According to PBEsol, SnGeSi2C4 (Pm) has an alloy formation enthalpy from the R3m parent compounds SnSiC2 and GeSiC2 of 21.30 meV atom⁻¹.